Computed values

r2SCAN+rVV10 predicts that the reaction Sb(CH3)3(g) → Sb(CH3)2* + CH3* (dissociative adsorption; Sb(CH3)2 goes to the As atom and CH3 to the Ga atom) at two top atoms that face each other across a trough (bare Ga and bare As) on clean GaAs(110) (1.35 nm² cell) has a Bader net atomic charge on the reacting Ga atom, transition state of 0.84 e, a Bader net atomic charge on the reacting As atom, transition state of -0.71 e, a Bader net atomic charge on the reacting Sb atom, transition state of 1.08 e and a Bader net atomic charge on the reacting C atom, transition state of -0.46 e.